Computed values

A neutral Li interstitial defect (Li_{i}) in triclinic AgCl6Na (P-1, triclinic) (pure-element reservoirs, 32-atom supercell) was studied in rVV10, where its formation energy E_f equals -3.30 eV.
Na at the In position (Na_{In}) (6-fold site) in tetragonal In3S4 (I4_1/amd, tetragonal) (1 out of 12) was studied in N12, where its electronic density of states near the Fermi level (within about 0.4 eV) equals 0.208 states/eV per atom.
A neutral F interstitial defect (F_{i}) in trigonal FeO6RaTe (P312, trigonal) (27-atom simulation cell) was studied in DFT-HSE06, where its calculated widest gap in the density of states around EF equals 1.874 eV, its calculated energy gap between occupied and unoccupied states equals 0.000 eV, its total magnetic moment per cell equals 7 μB and its maximum atom-resolved spin moment equals 2.206 μB.
Within DFT-PBEsol, monoclinic BaIrO4 (C2/c, monoclinic) is found to have a magnetic moment per atom of 0.17 μB per atom.
Within DFT-HSE06, tetragonal GaPd9Sn2 (P4/mmm, tetragonal) is found to have a compression modulus of 165 GPa.
Within DFT (LDA), Cu at the Pd position (Cu_{Pd}) (13-fold site) in monoclinic Al5Pd6 (C2/m, monoclinic) (1 out of 18) is found to have an electronic density of states near the Fermi level (within about 0.4 eV) of 0.374 states/eV per atom.
Ti4TaAl5 (P2/m) was studied in v2-sregTM, where its electronic density of states near the Fermi level (within about 0.2 eV) equals 0.776 states/eV per atom.
The (100) surface of tetragonal Cl2Cs2F4Rh (I4/mmm, tetragonal) (d_slab = 10.4 Å) was studied in HSE03, where its calculated Eg equals 1.72 eV.
The (001) surface of monoclinic SScSe (C2/m, monoclinic) (d_slab = 15.1 Å) was studied in DFT-HSE06, where its γ_surf equals 0.32 J m-2.
Within optB88-vdW, MnIr3Al2 (P-3m1) is found to have a magnetic moment per atom of 0.67 μB per atom.
The (100) surface of tetragonal CaGa2Pt2 (P4/nmm, tetragonal) (d_slab = 6.1 Å) was studied in DFT-r2SCAN, where its average nearest-neighbor distance equals 2.592 Å, its slab thickness between the outermost nuclei equals 4.760 Å and its shortest interatomic distance d_min equals 2.446 Å.
The (001) surface of tetragonal NSc2Sn2Ti2 (I4/mmm, tetragonal) (d_slab = 7.4 Å) was studied in DFT-r2SCAN, where its electron work function equals 3.62 eV.
Within DFT (LDA), a (10-10) film of Sc3Pt2 (about 12 Å thick, with Ag for the outermost Pt) is found to have an electronic density of states near the Fermi level (within about 0.2 eV) of 0.991 states/eV per atom.
The neutral Mg self-interstitial (Mg_{i}) in monoclinic GeMgNb2O8 (Cm, monoclinic) (pure-element reservoirs, 36-atom supercell) was studied in MACE-MPA-0 (machine-learned potential), where its formation energy E_f equals -1.02 eV.
Within DFT-PBEsol, orthorhombic K3NbSe2Te2 (Fmm2, orthorhombic) is found to have an electron band mass of 0.94 mₑ.
A neutral Te-on-Se antisite defect (Te_{Se}) in monoclinic Ag2CdSeSiTe3 (Cm, monoclinic) (pure-element reservoirs, 32-atom supercell) was studied in mBEEF (remark: doubtful: it includes the strain energy of another functional's geometry), where its formation energy E_f equals 0.28 eV.